DFT results

Ga4Ag4Cu [I4/mmm] by r²SCAN → colour CIELAB (L*) 90, colour CIELAB (a*) 0.00, colour CIELAB (b*) 1, colour CIELAB (C*) 1